According to PBEsol, AlCu3In2O6 (C2/m) (remark: doubtful) has a hole mass (harmonic mean over directions) of 6.118 m_e.

At the PET-OMat-S (machine-learned potential) level, Cu4I5Li (R-3m) shows a formation energy of -0.3 eV per atom.

At the vdW-DF-cx level, AsBaClMg (P4/nmm) shows a hole mass (harmonic mean over directions) of 1.731 m_e.

According to vdW-DF-C09, SeTe2Zr3 (R32) has a bulk modulus of 108 GPa.

According to MEAM (force field), Al3Fe4 (I4/mmm) (+1.5% [001] uniaxial strain) has a volume of 13 Å³ per atom.

According to LDA, InN4Sc3 (I4/mmm) (+2% [001] uniaxial strain) has a calculated band gap of 0.5 eV.

At the PBEsol level, Ba2F6Zn (P-3m1) shows a static dielectric constant of 16.

At the rVV10 level, At6LuY (Amm2) shows a calculated band gap of 1.3 eV.